Y₄BiO₄I (#65) | r²SCAN | atomic volume 19.8 Å3/atom
Bi₂TeO₆ (#64) | r²SCAN | ρ 8.81 g/cm³ | energy above the lowest-energy combination of other phases 8 meV/atom | cohesive energy (E_coh) 3.91 eV/atom
K₅Ag₆TbCu₂F₃₂ (#3), (110)-oriented surface | r²SCAN (remark: may be polar) | surface energy σ 0.29 J m-2
Ba2Sr4Pb2NF (Cmmm) | r²SCAN+rVV10 | compression modulus 37 GPa
K₂Nd₂OTe₂ (#139) | r²SCAN | ρ 4.88 g/cm³ | energy above the lowest-energy combination of other phases 119 meV/atom | DOS at E_F 0.34 per eV per atom
Sc5C2 (R-3m) | r²SCAN (remark: the magnetic order is undecided) | largest local moment 0.49 Bohr magnetons | magnetic polarization J 0.00 T | magnitude of the spin polarisation of the Fermi-level density of states 0.00 % | energy of the lowest non-ferromagnetic order relative to the ferromagnetic state 0.0 meV per magnetic atom
zirconium titanium manganese antimonide (Zr₃Ti₃MnSb₂) (#189), double counting: fixed, bands: pbesol, kelvin: 600 | PBEsol+DMFT at 600 K with a fixed double counting | DMFT magnetic-ion character of the band-edge states (lesser of the two edge values, 0 if there is no gap or a broad band defines it) 0.00 %
rubidium copper sulfide (Rb₂CuS₂) (#71) | r²SCAN+rVV10 | largest local moment 0.34 Bohr magnetons | magnetic polarization J 0.00 T | energy of the lowest non-ferromagnetic order relative to the ferromagnetic state -42 meV per magnetic atom
gallium tin oxide (Ga₂Sn₂O₅) (#13) | r²SCAN+rVV10 | E_f -1.80 eV/atom
LuScV2Ge2 (I4mm) | r²SCAN | compression modulus 94 GPa
TiIrCu₂ intermetallic (#129) | r²SCAN | E_f -0.40 eV/atom
BaPtCd (F-43m) | r²SCAN+rVV10 | E_f -0.49 eV/atom
barium yttrium indium silicide (BaY₃InSi₂) (#59) | GGA-PBEsol | atomic volume 27.3 Å3/atom
potassium osmium beryllium hydride (KOsBeH₇) (#186) | r²SCAN | E_f -0.10 eV/atom
HfNbFe₃Rh intermetallic (#160) | r²SCAN | magnetic moment per atom 0.00 Bohr magnetons per atom
CuZrO₃ (copper zirconate) (#2) | PET-OMat, harmonic, on a structure that the potential relaxed and DFT didn't | MLIP-predicted lowest ω_opt(Γ) (< 0 if imaginary) 17 cm^-1 | maximum phonon frequency at Γ from a machine-learned interatomic potential (no NAC) 702 cm^-1 | lowest cell-doubling zone-boundary phonon frequency (MLIP, imaginary modes shown as negative) 9 cm^-1 | largest imaginary phonon frequency from a machine-learning potential (given as negative, 0 if none) 0 cm^-1 | maximum phonon frequency (machine-learning potential) 713 cm^-1 | ⟨ω_ph⟩ (ML potential) 334 cm^-1